Calculated properties

BaPd6Sb4 in P-6m2
functional: DFT-r2SCAN
shear modulus μ: 31.1 GPa
Young's modulus (Y): 85.1 GPa
transverse contraction ratio: 0.37
density ρ: 9.37 g cm⁻³
inverse volume compressibility: 109 GPa
A^U: 0.16

monoclinic Ni2Ca2Ge2N in #12
functional: DFT-r2SCAN
shear modulus μ: 40.6 GPa
Young's modulus (Y): 105 GPa
transverse contraction ratio: 0.29
density ρ: 5.16 g cm⁻³
inverse volume compressibility: 81.0 GPa
A^U: 1.1

triclinic C18H36N8O8S2 in #2
functional: r2SCAN+rVV10
shear modulus μ: 10.3 GPa
Young's modulus (Y): 26.8 GPa
transverse contraction ratio: 0.31
density ρ: 1.51 g cm⁻³
inverse volume compressibility: 14.8 GPa
A^U: 20

Mn4O3F5 in Imm2
functional: r2SCAN+U
shear modulus μ: 43.2 GPa
Young's modulus (Y): 116 GPa
transverse contraction ratio: 0.34
density ρ: 4.35 g cm⁻³
inverse volume compressibility: 118 GPa
A^U: 3.0

monoclinic GaAgGe2O6 in #15
functional: DFT-r2SCAN
shear modulus μ: 23.5 GPa
Young's modulus (Y): 62.3 GPa
transverse contraction ratio: 0.32
density ρ: 4.98 g cm⁻³
inverse volume compressibility: 50.1 GPa
A^U: 1.7

monoclinic AuCuO2 in #12
functional: DFT-r2SCAN
shear modulus μ: 32.7 GPa
Young's modulus (Y): 85.9 GPa
transverse contraction ratio: 0.31
density ρ: 9.57 g cm⁻³
inverse volume compressibility: 52.6 GPa
A^U: 6.3

C4H5LiO6 in P21
functional: r2SCAN+rVV10
shear modulus μ: 12.7 GPa
Young's modulus (Y): 33.1 GPa
transverse contraction ratio: 0.30
density ρ: 1.78 g cm⁻³
inverse volume compressibility: 26.1 GPa
A^U: 2.9

tetragonal CrHf2B2 in #127
functional: DFT-r2SCAN
shear modulus μ: 151 GPa
Young's modulus (Y): 359 GPa
transverse contraction ratio: 0.19
density ρ: 11.2 g cm⁻³
inverse volume compressibility: 191 GPa
A^U: 0.22